Simulation summary

Ca2SCl2 (R-3m), nanosheet, layer count 1 by sX-LDA => calculated lowest direct bandgap 4.993 eV
Nb7Rh (R-3m), neutral Rh-on-Nb antisite (site 1 of 3), 32-atom cell, Nb-rich by PBEsol => formation enthalpy 0.8 eV
(110)-oriented VMnAl2 surface (F-43m), slab thickness = 4.1 Å by HLE16 => max. atomic spin moment ms 4.335 μ_B
(110)-oriented BaScAuTe3 surface (P2_1/m), slab thickness = 11.5 Å by rev-vdW-DF2 (remark: doubtful: it includes the strain energy of another functional's geometry) => surface energy σ 0.5 J/m²
MgCd4S3Se2 (P1), neutral Cd vacancy (site 3 of 4), 30-atom cell by r2SCAN => mean radial displacement of the defect's first coordination shell (positive outward) -0.107 Å, maximum change in position of a host atom 0.152 Å
(010)-oriented LaPdCuSn2 surface (P2_1/m), slab thickness = 6.7 Å by r2SCAN+SOC => WF 4.0 eV
(001)-oriented Fe2Al surface (I4_1/amd), slab thickness = 5.6 Å by HSE06 => calculated electronic band gap 0.0 eV
In6GaP4As3 (Cm), neutral As vacancy (site 1 of 3), 28-atom cell, from the pure elements by PBEsol (remark: doubtful: it relaxed to a cell whose proportions differ from the given one's by over 8%) => formation enthalpy 2.5 eV